Within DFT (PBEsol), C₂TaV in P4/mmm is found to have a density of states within about 0.4 eV of the Fermi energy of 0.499 states/eV per atom.
A (110) film of AuPd (~10 Å slab cut parallel to {100} of the cubic parent structure, with Cu occupying the outermost Au sites) was studied in DFT (PBEsol), where its density of states within about 0.2 eV of the Fermi energy equals 0.819 states/eV per atom.
The (101̄0) facet of NZr in P6₃/mmc (thickness t = 11.1 Å) was studied in r2SCAN meta-GGA, where its density of states within about 0.2 eV of the Fermi energy equals 0.380 states/eV per atom.
Substitutional S on the C site (S_C) in AlC₂Ti in R3̄m (substituted fraction x = 1/14) was studied in DFT (PBE), where its unit-cell edge length a equals 3.107 Å, its lattice constant c equals 14.91 Å, its average distance from the dopant site to its 6 nearest neighbors equals 2.382 Å and its change in cell volume per atom equals 3.627 %.